Computed values

Cs₁₃Fe₄O₁₇ (P1) was studied in r2SCAN+U, where its mass per unit volume equals 4.58 g/cm3 and its decomposition energy (negative if stable) equals 32 meV/atom.
Within r2SCAN+rVV10, PbICl (Pnma) is found to have a magnetization M of 0.00 μB per atom.
Within r²SCAN, matlockite-type yttrium oxychloride is found to have a bulk modulus B of 78 GPa.
Cr₂Fe₂Li₃O₈ (C2/m) was studied in r2SCAN+U, where its theoretical minimum direct band gap equals 0.66 eV.
Within r2SCAN+rVV10, Br₆PoRb₂ (Fm-3m) is found to have an average volume per atom of 35.0 Å³/atom.
KTlCl4 (I41/a) was studied in r²SCAN, where its mass per unit volume equals 3.47 g/cm3, its decomposition energy (negative if stable) equals -18 meV/atom and its E_coh per atom equals 2.73 eV atom⁻¹.
Within r2SCAN with independent particles and HSE06's gap, C₃K₂O₉Tl₄ (Cm) (gap: HSE06, wavelength: 589, thickness: 500) is found to have an ε∞ (IPA) of 3.43.
Within r²SCAN, lead sesquioxide (R-3c) is found to have an E_f of -1.07 eV atom⁻¹. Measurements on Pb2O3 (P21/c) find a formation enthalpy of -491.7 kJ/mol, or -1.019 eV/atom (298 K).